Simulation summary

r2SCAN gives phosphorus at the Σ11 [1-10](113) symmetrical tilt grain boundary in body-centered cubic molybdenum (solute concentration per unit boundary area: 1.01 nm⁻²) (remark: this method missed its lab check) a segregation energy at the most favorable segregation site, referenced to the lowest-energy bulk Mo site (negative means segregation is favorable) of -2.22 eV.